First-principles data

Calculations on a two-dimensional structure of SnZrTaSe₆ with DFT-PBE yield a mean density of states in a window of roughly ±0.2 eV centred on E_F of 0.253 states/eV per atom.
With DFT-PBE, we obtain for LaTaTe (No. 129) a mean density of states in a window of roughly ±0.2 eV centred on E_F of 1.596 states/eV per atom.
Calculations on SmHfSi (I4/mmm) with DFT-r2SCAN yield a mean density of states in a window of roughly ±0.2 eV centred on E_F of 1.681 states/eV per atom, a spin polarisation near the Fermi level of 74.29 % and a largest single-site spin moment (m_max) of 5.671 μ_B.
Calculations on PdAuSn₆Bi₂ (No. 5) with AM05 yield a mean density of states in a window of roughly ±0.2 eV centred on E_F of 0.448 states/eV per atom.
Calculations on Hf3Zr2N5 (C2/m) with DFT-r2SCAN yield a mean density of states in a window of roughly ±0.2 eV centred on E_F of 0.312 states/eV per atom.
With PBEsol+SOC, we obtain for Ca₂Mg₂HfScGe₄ (No. 38) ((001) plane strained biaxially by -0.8%) a mean density of states in a window of roughly ±0.2 eV centred on E_F of 0.367 states/eV per atom.
With r2SCAN+rVV10, we obtain for hcp copper ((0001) plane strained biaxially by -1.6%) a mean density of states in a window of roughly ±0.2 eV centred on E_F of 0.307 states/eV per atom, an avg. Fermi velocity v_F of 10.56 10⁵ m/s, an E(ε) − E(0) of 6.780 meV/atom and a mean in-plane stress (negative in compression) of -5.619 GPa.
With WC, we obtain for ScTaV₂Re₂ (No. 44) (at 8 gigapascals) a mean density of states in a window of roughly ±0.2 eV centred on E_F of 0.457 states/eV per atom.
Calculations on beta-zirconium (No. 229) with DFT-PBE yield a mean density of states in a window of roughly ±0.2 eV centred on E_F of 1.643 states/eV per atom.
With DFT-PBEsol, we obtain for TiMo₃C₄ (No. 12) a mean density of states in a window of roughly ±0.2 eV centred on E_F of 0.438 states/eV per atom.
With PW91, we obtain for hcp Pd (P63/mmc) a mean density of states in a window of roughly ±0.2 eV centred on E_F of 2.284 states/eV per atom and an avg. Fermi velocity v_F of 2.540 10⁵ m/s.
With DFT (LDA), we obtain for A15 Nb3Pt (Pm-3n) (+3% biaxial strain in the (111) plane) a mean density of states in a window of roughly ±0.2 eV centred on E_F of 1.229 states/eV per atom.
With LAK, we obtain for La₂ScTiO₆ (No. 225) a mean density of states in a window of roughly ±0.2 eV centred on E_F of 0.490 states/eV per atom.
With DFT (LDA), we obtain for PbGe (No. 216) (under uniaxial strain of +1.6% in the [111] direction, other dimensions fixed) a mean density of states in a window of roughly ±0.2 eV centred on E_F of 0.171 states/eV per atom, an avg. Fermi velocity v_F of 8.267 10⁵ m/s, an E(ε) − E(0) of 2.088 meV/atom and a uniaxial stress (+ tensile, − compressive) of 1.350 GPa.
With DFT-PBEsol, we obtain for matlockite-type neodymium oxychloride a mean density of states in a window of roughly ±0.2 eV centred on E_F of 1.915 states/eV per atom, a spin polarisation near the Fermi level of 100 % and a largest single-site spin moment (m_max) of 2.856 μ_B.
With DFT-PBE, we obtain for ZnIrAs₂ (No. 160) a mean density of states in a window of roughly ±0.2 eV centred on E_F of 0.427 states/eV per atom and an avg. Fermi velocity v_F of 5.621 10⁵ m/s.